Computed values

Compound & Symmetry & System & Method & Remark & Result & measured \\
\hline
Y3FeIn5 & P-62m & - & HSE06 & not the ground state & density of states within about 0.2 eV of the Fermi energy 0.335 states/eV per atom; spin polarisation in the vicinity of the Fermi level 6.32 %; largest local magnetic moment (spin contribution) 3.260 Bohr magnetons & - \\
cubic trivanadium silicide & - & - & PBEsol & - & density of states within about 0.2 eV of the Fermi energy 1.520 states/eV per atom & - \\
ZrMnGe & P-62m & in the TaMnGe lattice & mBEEF & - & density of states within about 0.2 eV of the Fermi energy 0.436 states/eV per atom; spin polarisation in the vicinity of the Fermi level 33.58 %; largest local magnetic moment (spin contribution) 2.947 Bohr magnetons & - \\
Ti4AuC2As & P-6m2 & +4.5% uniaxial strain along [11-20], other dimensions held & SOGGA11 & - & density of states within about 0.2 eV of the Fermi energy 0.774 states/eV per atom; E_strained − E_unstrained 18.72 meV per atom; uniaxial stress (tension positive) 9.742 GPa & - \\
TiTa2Ge6 & C222 & - & r2SCAN & - & density of states within about 0.2 eV of the Fermi energy 0.263 states/eV per atom & - \\
In3S4 & Cmmm & -1% uniaxial strain along [010] & BEEF-vdW & - & density of states within about 0.2 eV of the Fermi energy 0.146 states/eV per atom; uniaxial stress (tension positive) -0.871 GPa & - \\
FePt3 & I4/mmm & +0.75% isotropic strain within the (001) plane & HSE06 & - & density of states within about 0.2 eV of the Fermi energy 0.569 states/eV per atom; spin polarisation in the vicinity of the Fermi level -38.50 %; largest local magnetic moment (spin contribution) 3.737 Bohr magnetons & unstrained FePt3 (Pm-3m): ordered moment 3.3 μB (for Fe) \\
MnPtCu2 & P4/mmm & under an applied pressure of 2.5 GPa & LDA & - & density of states within about 0.2 eV of the Fermi energy 0.464 states/eV per atom; mean Fermi velocity ⟨vF⟩ 4.197 10⁵ m/s; spin polarisation in the vicinity of the Fermi level -32.03 %; largest local magnetic moment (spin contribution) 3.685 Bohr magnetons; magnetocrystalline anisotropy per atom (positive favours an easy axis over an easy plane) -0.304 meV per atom; Ku -3.964 MJ/m³ & - \\
NbCo4Pt & F-43m & - & r2SCAN & - & density of states within about 0.2 eV of the Fermi energy 1.052 states/eV per atom; spin polarisation in the vicinity of the Fermi level -66.74 %; largest local magnetic moment (spin contribution) 1.891 Bohr magnetons & - \\
CoTi2Cu2 & P-3m1 & - & PBEsol & - & density of states within about 0.2 eV of the Fermi energy 1.069 states/eV per atom; spin polarisation in the vicinity of the Fermi level -9.52 %; largest local magnetic moment (spin contribution) 0.441 Bohr magnetons & - \\
TaMoNiAl & F-43m & +1.5% uniaxial deformation along [001], cell otherwise fixed & r2SCAN & - & density of states within about 0.2 eV of the Fermi energy 0.354 states/eV per atom; mean Fermi velocity ⟨vF⟩ 2.150 10⁵ m/s; E_strained − E_unstrained 2.900 meV per atom; uniaxial stress (tension positive) 4.334 GPa & - \\
Ta2SnS4Se2 & P3m1 & (0001) plane strained biaxially by +2.4%, remaining dimensions unchanged & vdW-DF-cx & - & density of states within about 0.2 eV of the Fermi energy 0.726 states/eV per atom & - \\